Computed values

bare RuAl(110) surface, surface Ru atom (bonded to 6 Al and 4 Ru, and to S and O of the adsorbate; 0.1 Å above the adsorbate-free surface's top heavy atom) beside reacted SOCl2 (split into OS (on Al and Ru) and 2 × Cl (on Al and Ru)), adsorbed at a surface density of 1.00 × 10¹⁴ per cm²
functional: r2SCAN ΔSCF on r2SCAN+rVV10 geometries
remark: its lab check passed, but had no case like this; other products may be lower
Ru 3d5/2 CLS relative to the substrate component: 0.39 eV
Ru 3d5/2 initial-state shift vs. the substrate line: 0.41 eV
final-state (screening) contribution to the Ru 3d5/2 binding energy shift from the substrate line: -0.02 eV